First-principles data

rev-vdW-DF2 run on PFO(ads) → PO(ads) + F(ads) on the Pt(111) surface finished: breaking P-F bond distance at the TS = 2.28 Å, magnitude of the imaginary frequency at the transition state in the rigid-slab approximation = 202 cm^-1, q_ads(TS), net Bader charge = -0.14 e, ZPE difference between transition state and initial state = -0.05 eV